Computed values

## monoclinic nickel palladium silicide (NiPd₂Si₃) in P2₁/c
DFT-r2SCAN results
net magnetic moment μ: 0.0 μB/atom

## rhombohedral Ca₇Mg₂Te₄Se₅ in R-3m
DFT-r2SCAN results
net magnetic moment μ: 0.0 μB/atom